First-principles data

amorphous In-Ga-Zn-O (In:Ga:Zn = 1:1:4), O atom (bonded to 1 In, 1 Ga and 2 Zn at 1.87 to 2.17 Å), defect-free, melt-quenched sample 2 by HSE06 on r2SCAN geometries (remark: such values missed their lab check; a learned potential made the glass) -> ¹⁷O quadrupolar coupling constant C_Q 2.33 MHz
the gas-phase dissociation InCl2(OH)⁻ → InCl2 + OH⁻ by ωB97M-V//ωB97X-D3(BJ) (remark: not checked against measurements) -> energy of dissociation at 0 K 3.86 eV
amorphous In-Ga-Zn-O (In:Ga:Zn = 5:1:6), Ga atom (neighbours O at 1.81, 1.82 and 1.84 Å; H at 1.65 Å; nearest metal In at 3.10 Å; 1.65 Å from the defect) at an O vacancy holding one H (charge +1; as H on metal; the missing O was bonded to 1 In, 1 Ga and 1 Zn; nearest metals Ga at 1.8 Å, In at 2.0 Å, Zn at 2.8 Å, In at 3.4 Å and Zn at 3.7 Å) by HSE06 ΔSCF on r2SCAN geometries (remark: not checked against measurements; a learned potential made the glass; without the cell's charged background, about 0.2 eV higher per unit of positive charge) -> gallium 2p core-level binding energy minus its mean value in the film without defects 0.51 eV
reaction 2 WOF4(g) + 3 SiHCl3(g) + 3 H2(g) → W(s) + WO2F2(g) + 3 SiF2(g) + 9 HCl(g) by ωB97M(2) with measured sublimation enthalpies (remark: the same calculation in ωB97M-V missed its lab check) -> enthalpy of reaction at 298 K 6.84 eV
dissociation of Al(acac)(CH₃)* into Al(CH₃)* and acac* on Al/Ni-terminated NiAl(110), acac: acetylacetonate by r2SCAN+rVV10//rev-vdW-DF2 (remark: the same calculation in rev-vdW-DF2 missed its lab check; DFT didn't follow the whole path) -> reaction barrier measured from the adsorbed reactant 1.07 eV
amorphous InGaZnO₄ bearing 6.9 OH groups per square nanometer, surface Ga atom (bonded to 3 O, and to N of the adsorbate; 1.0 Å below the adsorbate-free surface's top heavy atom) beside reacted Zr(NMe2)4 (turned into C8H25N4Zr (with H from the slab, on Ga and O)), surface coverage 0.86 nm⁻² by PBEsol ΔSCF on r2SCAN+rVV10 geometries (remark: its lab check passed, but had no case like this; one small patch, and a learned potential made the glass; the surface is metastable, as it has a lower form; its calibration, in a metal, may not carry over; other products may be lower) -> Ga 2p3/2 core-level binding energy (CLBE, from the surface's pre-adsorption vacuum level, aligned to one measured peak) 1121.68 eV
clean Ru(0001), reaction MoO2Br2 → MoOBr2* + O*, simulation cell cross-section 1.01 nm² by rev-vdW-DF2//r2SCAN+rVV10 (remark: r2SCAN+rVV10 missed its lab check on barriers; a higher saddle may lie on the way; a lower path may exist; a structure isn't fully relaxed; the adsorbed molecule has a nearly broken bond) -> surface reaction barrier starting from the adsorbed state 1.43 eV
low quartz (SiO₂), fluorine–carbon defect pair (F_O–C_Si), q = -1 by r²SCAN (remark: such values missed their lab check; the frozen core may make Si's shifts 10 to 20% too large) -> initial-state Si 2p BE shift vs. pristine bulk (one atom, 1.3 Å from defect center) -0.81 eV, initial-state Si 2p BE shift vs. pristine bulk (one atom, 2.9 Å from defect center) -0.59 eV, initial-state Si 2p BE shift vs. pristine bulk (one atom, 3.5 Å from defect center) -0.76 eV, initial-state Si 2p BE shift vs. pristine bulk (one atom, 3.6 Å from defect center) -0.86 eV, initial-state Si 2p BE shift vs. pristine bulk (one atom, 3.9 Å from defect center) -0.65 eV, initial-state Si 2p BE shift vs. pristine bulk (one atom, 4.2 Å from defect center) -1.00 eV